Simulation summary

Task: estimate the r2SCAN+rVV10 result for Fm-3m Pb(111) on Pbcn FeAl3Si2(001).
Answer: separation work 1.60 J/m², smallest cross-interface atomic separation 2.85 Å and interfacial contact potential -1.05 eV

Q: What does r2SCAN+rVV10 with HSE06 band edges give for the TaGe₂(101̄1)/Nb₂O₅(100) contact (remark: this method failed a lab check: a barrier's change between two metals on one substrate)?
A: The φBn is 0.305 eV and the φBp is 3.80 eV.

Q: What does r2SCAN+rVV10 give for a vertical GaTe/WSeS heterostructure of monolayers?
A: The binding energy between the layers is 14.5 meV Å⁻², the vdW gap width is 3.61 Å and the interface dipole Δ is -0.0701 eV.

Task: estimate the r2SCAN+rVV10 with HSE06 band edges result for the Nb₃Te(110)/SrTa₂O₆(001) contact (remark: this method failed a lab check: a barrier's change between two metals on one substrate).
Answer: φBn 0.551 eV and φBp 4.25 eV

Task: estimate the r2SCAN+rVV10 result for MgBe₂N₂(101̄1) on top of CsPbCl₃(100).
Answer: separation work 0.412 J/m², smallest cross-interface atomic separation 2.65 Å and interface dipole Δ 0.0806 eV

Q: What does a dielectric-dependent hybrid + SOC give for β-AlGaO3/β-Al0.5Ga1.5O3 on β-AlGaO3(−201) (remark: this method failed a lab check: barrier for holes)?
A: The VBM of β-AlGaO₃ relative to β-Al₀.₅Ga₁.₅O₃ is -0.167 eV.

Task: estimate the r2SCAN+rVV10 result for Rb₂Te(111) on top of Ge(111).
Answer: separation work 0.525 J/m², smallest cross-interface atomic separation 2.89 Å and interface dipole Δ -3.48 eV

Q: What does r2SCAN+rVV10 give for TiO₂(100) [P4₂/mnm] on top of SnS(100)?
A: The separation work is 0.341 J/m², the smallest cross-interface atomic separation is 2.86 Å and the interface dipole Δ is 0.577 eV.